First-principles data

HSE06+D3 predicts that oxammite (C2H10N2O5) (+2.4% equibiaxial strain in (100), other strain components zero) has a calculated energy gap of 5.15 eV.
rVV10 predicts that PbRhHfLi in F-43m has a single-crystal elastic constant C44 of 65.97 GPa, a νH of 0.316, a speed of sound (longitudinal, polycrystalline) of 3.909 km/s, a transverse sound velocity vt of the polycrystalline aggregate of 2.028 km/s and a Debye temperature from elastic constants of 258.6 K.
r2SCAN meta-GGA predicts that Hg4Mg3STe6 in R3m has a cell length a of 4.548 Å, a unit-cell parameter c of 77.71 Å, a density of 5.987 g/cm^3 and an average nearest-neighbor distance of 2.761 Å.
DFT (PBEsol) gives CsAlTe2 in Ama2 a me* of 0.63 m₀.
HSE06 hybrid DFT predicts that GaIn6ScN8 in P3m1 has an absorption edge at α = 10 μm⁻¹ of 2.753 eV, a 589 nm reflectivity of 20.19 %, an optical constant n at 589 nm of 2.582, an extinction coefficient k at 589 nm of 0.331, an optical constant n at 193 nm of 2.392 and an extinction coefficient k at 193 nm of 1.426.
rVV10 predicts that Ti4HfS10 in P-3m1 ((0001) biaxial strain, ε = -1.5%) has a near-Fermi-level density of states (DOS, window half-width ≈ 0.4 eV) of 0.217 states/eV per atom.
HSE03 predicts that RuIr3 in Pm-3m (on the lattice of ZrIr3) has a near-Fermi-level density of states (DOS, window half-width ≈ 0.2 eV) of 0.805 states/eV per atom and a ⟨vF⟩ of 7.332 10⁵ m/s.
GAM predicts that Pb2Mg2S3Se in Cmm2 has a harmonic average of the effective mass of holes over crystal directions of 0.623 m₀.
DFT (PBEsol) predicts that CdFeLa2O6 in R-3 (remark: doubtful) has an average volume per atom of 12.6 Å³ per atom.
HSE06 hybrid DFT predicts that Ni4NbTa in P-3m1 has an E_form of -0.05 eV per atom.
DFT (PBEsol) predicts that Hg2Cd6S7Se in P3m1 (on the lattice of Pb2Cd6S7Se) (remark: doubtful: the gap is so narrow that the bands may be crossed or inverted) has a calculated energy gap of 0.04 eV.
HSE06 hybrid DFT gives VCsN2 in Fd-3m (uniaxially strained by -1% along [110]) a calculated lowest direct band-gap energy E_dir of 1.260 eV, a total energy per atom referenced to zero strain of 0.824 meV/atom and a tension-positive uniaxial stress of -1.430 GPa.
SCAN gives FeB-type zirconium monogermanide (under an applied pressure of 2 GPa) an average volume per atom of 18.4 Å³ per atom.
DFT-LDA predicts that VZrCN in R3m has a near-Fermi-level density of states (DOS, window half-width ≈ 0.2 eV) of 0.458 states/eV per atom and a ⟨vF⟩ of 3.925 10⁵ m/s.
DFT (PBEsol) predicts that silver hydride (AgH) in P63mc (remark: without LO-TO splitting) has a highest optical phonon frequency at Γ of 1009 cm-1.
DFT (PBEsol) gives Mn2WB4 in Immm ((010) biaxial strain, ε = +3%) a largest W–ligand distance in the first coordination shell of 2.456 Å and a (010) out-of-plane strain of -2.016 %.